Within DFT-r2SCAN, a (310)-oriented surface of Bi<sub>4</sub>Ag<sub>3</sub>La<sub>3</sub> in #220 is found to have a surface energy of 0.8 J/m².

Within DFT-r2SCAN, a (100)-oriented surface of GaNiFe<sub>6</sub>N<sub>2</sub> in #225 is found to have a surface energy of 1.5 J/m².

A (001)-oriented surface of MgRb<sub>2</sub>Br<sub>4</sub> in #139 was studied in r²SCAN+rVV10, where its surface energy equals 0.2 J/m².

A (11-1)-oriented surface of Al<sub>18</sub>Ni<sub>9</sub>Mn<sub>8</sub>Sb in #12 was studied in DFT-r2SCAN, where its surface energy equals 1.4 J/m².

Within DFT-r2SCAN, a (10-14)-oriented surface of HfYAs<sub>2</sub> in #166 is found to have a surface energy of 0.8 J/m².

The (01-12) surface of alpha-Ta2C in P-3m1 was studied in r²SCAN+rVV10, where its surface energy equals 3.5 J/m².

A (10-2)-oriented surface of YSb<sub>3</sub>Te<sub>6</sub> in #11 was studied in r²SCAN+rVV10, where its surface energy equals 0.3 J/m².

Within r²SCAN+rVV10, a (100)-oriented surface of SnPdSe<sub>2</sub> in #12 is found to have a surface energy of 0.2 J/m².

Within DFT-r2SCAN, the (100) surface of CaGa4O7 in C2/c is found to have a surface energy of 1.2 J/m².

Within r²SCAN+rVV10, a (101)-oriented surface of PbS<sub>3</sub> in #11 is found to have a surface energy of 0.3 J/m².

A (101)-oriented surface of VRbN<sub>2</sub> in #122 was studied in DFT-r2SCAN, where its surface energy equals 1.2 J/m².

A (010)-oriented surface of Bi<sub>2</sub>La<sub>3</sub>Te in #71 was studied in r²SCAN+rVV10, where its surface energy equals 0.6 J/m².

Within r²SCAN+rVV10, the (100) surface of Bi23AuTe24Se24 in Cm is found to have a surface energy of 0.4 J/m².

A (001)-oriented surface of Mg<sub>4</sub>Cu<sub>8</sub>Ge<sub>4</sub>Te<sub>15</sub>Cl in #8 was studied in DFT-PBEsol, where its surface energy equals 0.3 J/m².

A (310)-oriented surface of Be<sub>2</sub>Nb<sub>3</sub>B<sub>4</sub> in #12 was studied in DFT-r2SCAN, where its surface energy equals 2.9 J/m².

Within DFT-PBEsol, a (21-30)-oriented surface of hexagonal delafossite copper scandium oxide is found to have a surface energy of 1.0 J/m².

The (100) surface of PdP4F12 in I-43m was studied in r²SCAN+rVV10, where its surface energy equals 0.1 J/m².

A (0001)-oriented surface of Zr<sub>9</sub>Hf<sub>3</sub>O<sub>4</sub> in #155 was studied in DFT-r2SCAN, where its surface energy equals 1.9 J/m².

The (10-14) surface of Sc2CdO in R-3m was studied in DFT-r2SCAN, where its surface energy equals 1.0 J/m².

The (-111) surface of W11Al4 in P-1 was studied in DFT-r2SCAN, where its surface energy equals 3.0 J/m².

Within DFT-r2SCAN, a (010)-oriented surface of orthorhombic silver gallium sulfide is found to have a surface energy of 0.4 J/m².

Within r²SCAN+rVV10, a (041)-oriented surface of Bi<sub>3</sub>Se<sub>2</sub>Br in #65 (remark: perhaps lowered by a distortion) is found to have a surface energy of 0.1 J/m².

A (111)-oriented surface of Ga<sub>2</sub>TiMg in #123 was studied in DFT-r2SCAN, where its surface energy equals 1.1 J/m².

Within DFT-r2SCAN, a (10-10)-oriented surface of Ga<sub>3</sub>Ti<sub>10</sub>Sb<sub>3</sub> in #189 is found to have a surface energy of 1.7 J/m².

Within DFT-r2SCAN, the (100) surface of Ni2N in P4/mmm (no spin) is found to have a surface energy of 1.5 J/m².

A (0001)-oriented surface of Ru<sub>3</sub>Nb<sub>2</sub>Mg in #164 was studied in DFT-r2SCAN, where its surface energy equals 2.5 J/m².

Within r²SCAN+rVV10, the (110) surface of zinc-blende InP in F-43m is found to have a surface energy of 0.8 J/m². Experimentally, it has a surface energy of 0.86 J/m² (single crystal, (110) face, indentation bend fracture).

Within DFT-r2SCAN, a (101)-oriented surface of HgCuTe<sub>2</sub> in #122 is found to have a surface energy of 0.3 J/m².

The (10-1) surface of RhGa15Ge4Sb8Te4 in Cm was studied in DFT-r2SCAN, where its surface energy equals 0.6 J/m².

Within DFT-r2SCAN, a (201)-oriented surface of NbGe in #198 is found to have a surface energy of 1.8 J/m².

A (012)-oriented surface of potassium thiotellurite in #14 was studied in r²SCAN+rVV10, where its surface energy equals 0.3 J/m².

Within DFT-r2SCAN, a (21-31)-oriented surface of Rh<sub>3</sub>NiCe<sub>2</sub> in #166 is found to have a surface energy of 1.5 J/m².